Simulation summary

r2SCAN, harmonic gives Ca2Pd2Zn (Immm) (element: Zn) an RMS displacement of Zn along one axis at 298 K (r2SCAN) of 0.108 Å.